DFT results

Compound	System	Method	Remark	Result
amorphous Si3N4 with 4.3 NH2 and 4.3 NH per nm²	reaction N-H* + HfCp(NMe2)3 → N-Hf(C5H5)(NMe2)2* + HNMe2 (HfCp(NMe2)3 = (cyclopentadienyl)tris(dimethylamido)hafnium) at a full inhibitor layer of 1,2,4-triazole (bound by triazole + NH2* → C2H2N3* + NH3; 3.4 per nm²), 1.16 nm² cell, gas at 10 Pa	transition-state theory on rev-vdW-DF2//r2SCAN+rVV10	not checked against measurements; an unconfirmed saddle; its edge-sharing tetrahedra may be unusually reactive; one patch of a glass that a learned potential made; the separated products may be too high; the slab has a lower form; with estimated vibrations	log10 of the net turnover frequency in s⁻¹ at 150 °C, neglecting competing reactions -3.7; log10 of the net turnover frequency in s⁻¹ at 250 °C, neglecting competing reactions -3.7; log10 of the net turnover frequency in s⁻¹ at 350 °C, neglecting competing reactions -3.7
non-crystalline HfO2 with 6.7 surface OH groups per square nanometer	reaction O-[C3H9Si]* + Hf(NMe2)4 → O-Hf(NMe2)3* + [C3H9Si]NMe2 (Hf(NMe2)4 = tetrakis(dimethylamido)hafnium) at a full inhibitor layer of (diethylamino)trimethylsilane (bound by SiMe3(NEt2) + H* → SiC3H9* + C4H11N; 2.5 per nm²), 1.19 nm² cell, gas at 10 Pa	transition-state theory on rev-vdW-DF2//r2SCAN+rVV10	not checked against measurements; an unconfirmed saddle; one patch of a glass that a learned potential made; other bonds change too; with estimated vibrations	log10 of the net turnover frequency in s⁻¹ at 150 °C, neglecting competing reactions -22.3; log10 of the net turnover frequency in s⁻¹ at 250 °C, neglecting competing reactions -19.5; log10 of the net turnover frequency in s⁻¹ at 350 °C, neglecting competing reactions -17.6
W(110) (clean surface)	reaction HfCl4 → HfCl3* + Cl* at a full inhibitor layer of 1,3-diisopropylimidazol-2-ylidene (bound by IiPr → C9H15N2* + ½ H2; 1.3 per nm²), 1.48 nm² cell, gas at 10 Pa	transition-state theory on optB88-vdW//r2SCAN+rVV10	not checked against measurements; the product can fall back, so it assumes a further step that takes 1 s; with estimated vibrations	log10 of the net turnover frequency in s⁻¹ at 150 °C, neglecting competing reactions 1.6; log10 of the net turnover frequency in s⁻¹ at 250 °C, neglecting competing reactions 1.4; log10 of the net turnover frequency in s⁻¹ at 350 °C, neglecting competing reactions 1.2
Ru(0001) (clean surface)	reaction AlCl3 → AlCl2* + Cl* at a full inhibitor layer of (dimethylamino)trimethylsilane (bound by SiMe3(NMe2) → SiC5H14N* + ½ H2; 1.9 per nm²), less one molecule per cell,, 1.57 nm² cell, gas at 10 Pa	transition-state theory on r2SCAN+rVV10	not checked against measurements; an unconfirmed saddle; the product can fall back, so it assumes a further step that takes 1 s; with estimated vibrations	log10 of the net turnover frequency in s⁻¹ at 150 °C, neglecting competing reactions 2.9; log10 of the net turnover frequency in s⁻¹ at 250 °C, neglecting competing reactions 2.5; log10 of the net turnover frequency in s⁻¹ at 350 °C, neglecting competing reactions 2.2
non-crystalline SiO2 with 4.1 surface OH groups per square nanometer	reaction O-H* + MoCl5 → O-MoCl4* + HCl at a full inhibitor layer of (3-aminopropyl)triethoxysilane (bound by APTES + H* → SiC7H18NO2* + C2H6O; 1.4 per nm²), less one molecule per cell,, 1.45 nm² cell, gas at 10 Pa	transition-state theory on rev-vdW-DF2//r2SCAN+rVV10	not checked against measurements; an unconfirmed saddle; one patch of a glass that a learned potential made; the separated products may be too high; the slab has a lower form; with estimated vibrations	log10 of the net turnover frequency in s⁻¹ at 250 °C, neglecting competing reactions 1.6; log10 of the net turnover frequency in s⁻¹ at 400 °C, neglecting competing reactions 1.0; log10 of the net turnover frequency in s⁻¹ at 550 °C, neglecting competing reactions 0.7
bare TiN(100)	reaction RuCp2 → C10H9Ru* + H* (by C-H scission, on the surface's metal atoms; RuCp2 = bis(cyclopentadienyl)ruthenium), 1.16 nm² cell, gas at 10 Pa	transition-state theory on rev-vdW-DF2//r2SCAN+rVV10	this method missed its lab check on sticking probabilities; a structure isn't fully relaxed; assumes that the H is carried off	log10 of the net turnover frequency in s⁻¹ at 150 °C, neglecting competing reactions -8.7; log10 of the net turnover frequency in s⁻¹ at 250 °C, neglecting competing reactions -7.0; log10 of the net turnover frequency in s⁻¹ at 350 °C, neglecting competing reactions -5.8; log10 of the net turnover frequency in s⁻¹ at 450 °C, neglecting competing reactions -4.9
amorphous TiO2 with 4.1 OH per nm²	reaction C6H11O* + H* → C6H12O at a full inhibitor layer of 3-hexyne (bound by hexyne + H* → C6H11*; 2.7 per nm²), 1.46 nm² cell	transition-state theory on HSE06-D3(BJ)//r2SCAN+rVV10	r2SCAN+rVV10 missed its lab check on layers' densities and losses; one patch of a glass that a learned potential made; the loss may only thin the layer	log10 of the net turnover frequency in s⁻¹ at 150 °C, neglecting competing reactions -6.5; log10 of the net turnover frequency in s⁻¹ at 250 °C, neglecting competing reactions -1.6; log10 of the net turnover frequency in s⁻¹ at 350 °C, neglecting competing reactions 1.7; log10 of the net turnover frequency in s⁻¹ at 450 °C, neglecting competing reactions 4.1
non-crystalline Al2O3 with 7.2 surface OH groups per square nanometer	reaction O-[C6H15Si]* + MoCl5 → O-MoCl4* + [C6H15Si]Cl at a full inhibitor layer of butyl(dimethylamino)dimethylsilane (bound by SiMe2(nBu)(NMe2) + H* → SiC6H15* + C2H7N; 2.7 per nm²), less one molecule per cell,, 1.11 nm² cell, gas at 10 Pa	transition-state theory on HSE06-D3(BJ)//r2SCAN+rVV10	not checked against measurements; from a constrained structure, not a true saddle; one patch of a glass that a learned potential made; the reference layer relaxed to a lower form; the slab has a lower form; the true top may be higher; with estimated vibrations	log10 of the net turnover frequency in s⁻¹ at 250 °C, neglecting competing reactions -4.3; log10 of the net turnover frequency in s⁻¹ at 400 °C, neglecting competing reactions -3.7; log10 of the net turnover frequency in s⁻¹ at 550 °C, neglecting competing reactions -3.3